DFT results

At the rev-vdW-DF2 level, SiHI2 adsorbed on Ru/Si-terminated CsCl-type RuSi(110) precovered with 2.1 tmm per nm² (0.97 nm² cell, tmm: trimethylenemethane) shows a Bader charge on the adsorbate (net) of -0.07 e, a Δφ on adsorption of 0.32 eV and a highest harmonic vibrational frequency of the adsorbate of 2117 cm^-1.
According to RPBE on r2SCAN geometries, Sn_Mo substitutional defect in amorphous MoN (arithmetic mean over sites) (remark: not checked against measurements; a learned potential made the glass) has an E_sub (vs. bulk Sn and bulk Mo) of 2.74 eV.
At the optB88-vdW//rev-vdW-DF2 level, CHCCCO adsorbed on Ir(100) (remark: the same calculation in rev-vdW-DF2 missed its lab check) shows a formation energy E_f with respect to gaseous CH4, H2O and H2 of 4.98 eV.
At the HSE level, interstitial Rh in 4H-SiC in P63mc (4H polytype, charge 0, spin 1/2, about C1 symmetry, nucleus: Si with 4 C at 1.85 to 2.01 Å and 1 Rh at 2.30 Å, 1.93 Å from the atom with the most spin) (remark: the isotropic part lacks core polarization) shows a ²⁹Si a_iso of 15.8 MHz and an axial spin-dipolar term b of the ²⁹Si A-tensor (A∥ = a_iso + 2b) of 0.46 MHz.
At the LDA level, Sr-substituted Pbca Hf0.5Zr0.5O2 (antipolar orthorhombic), Sr/(all cations) = 6.25%, compensating O vacancy site fraction = 3.12% (in-plane lattice fixed to the polar phase's (111) plane at -2% biaxial strain, most stable orientation of this phase, one Hf15Zr15Sr2O62 special quasirandom structure) (remark: not checked against measurements) shows a total energy relative to the ferroelectric orthorhombic (Pca2_1) film of -27.7 meV per formula unit.
According to PBE0-D3(BJ)/SMD//B3LYP-D4, the aqueous oxidation of the Si-Si bond of SiH2F-SiH3 (a silicon cluster model) by peracetic acid with HF (stepwise oxidation mechanism, with 3 additional explicit waters, etchant as a preformed complex at 1 M) (remark: this method missed its lab check) has a Gibbs free energy barrier at 25 °C (largest rise from the reactants or any preceding minimum) of 62.7 kJ/mol and a base-10 logarithm of the per-bond Eyring rate in s⁻¹ at 25 °C and a pre-associated etchant concentration of 1 mol L⁻¹ of 1.8.
According to PBEsol on rescaled r2SCAN geometries, a free-standing 1.09 nm thick (111) film of Al2Sc in #227 (slab of 9 atomic layers cleaved to leave Al 1.64 Å above the underlying Sc plane on each face) (remark: this method missed its lab check on elements' work functions) has a work function of 4.35 eV.
At the r2SCAN+rVV10 with HSE06 band edges level, Si on Te's site in BiSbTe3 in P2/m (an ordered alloy, on the 2n site with 1 Sb + 2 Bi neighbours at a mean 3.04 Å) (remark: an unsure finite-size correction; spin-orbit coupling matters here, and is left out; this method missed its lab check) shows a (0/2−) CTL above the VBM of 0.17 eV and a (0/2−) CTL below the CBM of 0.43 eV.
At the HSE level, an Al vacancy near the interface of SiO2 on polar Al0.25Ga0.75N surfaces (3.1 Å deep in Al0.25Ga0.75N, measured from interface 1 (metal-polar (0001) face of Al0.25Ga0.75N against SiO2), 4 N neighbours) (remark: one site in one model; this method missed its lab check) shows a (0/-1) charge transition level above the VBM of Al0.25Ga0.75N of 1.29 eV, an Ec − E(0/-1), Al0.25Ga0.75N of 2.43 eV, an E(0/-1) − EV, with EV of amorphous SiO2 of 2.23 eV and a (0/-1) charge transition level below the CBM of amorphous SiO2 of 5.24 eV.
According to RPBE on rescaled r2SCAN geometries, interstitial nitrogen in Ti2AlC in #194 (NH3 and H2 partial pressures of 1 bar each, compound formation neglected) (remark: not checked against measurements; beyond the dilute limit, so only a formal value) has a log10 of the equilibrium concentration of dissolved N in atoms per host atom at 100 °C of 4.7, a log10 of the equilibrium concentration of dissolved N in atoms per host atom at 400 °C of 2.9 and a log10 of the equilibrium concentration of dissolved N in atoms per host atom at 800 °C of 2.3.
According to ωB97M-V/SMD//B3LYP-D4, TS2 of the HF-mediated Si-Si bond cleavage in water for the silicon model cluster SiF3-Si(OH)3 (3 further explicit waters, etchant at 1 mol/L, associative path; at this point: Si-Si breaks and H transfer) has a WBI(Si–Si_leaving) of 0.07, an IAO net charge q(Si) of the central atom of 2.05 e and an intrinsic atomic orbital (IAO) charge of the departing silicon of 0.91 e.
At the GGA-PBEsol level, the band of the bend of OH bonded to two Al (mixed with the bend of OH bonded to two Al and Hf; the 2nd highest in wavenumber of 3 such; 5 modes per cell) at the reacting site before the step O-H* + (O)2HfCl2* → (O)3HfCl* + HCl (earlier: HfCl4 binds at O-H and loses Cl as HCl, then the grafted group loses Cl as HCl to another O-H) on hydroxyl-covered (0001) face of alpha-Al2O3 with 15.3 bridged OH groups/nm² (A_cell = 1.4 nm²) (remark: not checked against measurements; rough, from few k-points) shows a per-cell infrared absorption intensity summed over x and y in the surface plane of 920 km/mol.
According to r2SCAN+rVV10 + harmonic transition-state theory on rescaled r2SCAN geometries and vibrations, F migration by the interstitial mechanism in TiB2 in P6/mmm (in the fastest direction, within the (001) plane) (remark: not checked against measurements; most of the impurity would be trapped at vacancies, so a measured diffusivity would be lower) has a base-10 logarithm of the diffusivity D (m²/s) at 100 °C of -22.8, a base-10 logarithm of the diffusivity D (m²/s) at 400 °C of -15.5, a base-10 logarithm of the diffusivity D (m²/s) at 800 °C of -12.1, an Arrhenius activation energy Ea of diffusion at 400 °C of 1.22 eV and a log10 of the diffusion pre-exponential factor D0 (m²/s) at 400 °C of -6.3.
At the r²SCAN level, antipolar orthorhombic (Pbca) Hf0.5Zr0.5O2 with Si on 6.25% of the cation sites and uncompensated vacancies on 1.56% of the O sites (stress-free, one quasi-random Hf15Zr15Si2O63 cell) (remark: not checked against measurements) shows a theoretical bandgap energy (counting any defect levels) of 1.70 eV.
At the r2SCAN + transition-state theory level, interstitial H in amorphous In-W-Zn oxide (In:W:Zn = 3:1:2) (155-atom sample no. 6) (remark: a learned potential made the glass; the activation energy is too high, to judge by measurements on In-Ga-Zn oxides) shows a log D (base 10, D in cm²/s) at 100 °C with EF pinned at the CBM and trapping in the -1 charge state of -19.6, a log D (base 10, D in cm²/s) at 200 °C with EF pinned at the CBM and trapping in the -1 charge state of -15.5, a log D (base 10, D in cm²/s) at 300 °C with EF pinned at the CBM and trapping in the -1 charge state of -12.8 and a log D (base 10, D in cm²/s) at 400 °C with EF pinned at the CBM and trapping in the -1 charge state of -11.0.
According to r2SCAN+rVV10, HCOOH on hydroxylated β-phase Ga2O3(010), 5.8 terminal and 5.8 bridging OH per nm² (coverage 0.73 per nm², reacted: split into CHO2 (on Ga) and H (on O), 1 O-H bond opened) (remark: not checked against measurements; other products may be lower) has a reactive adsorption energy E_ads vs. gas-phase adsorbate (more negative = stronger binding) of -1.42 eV.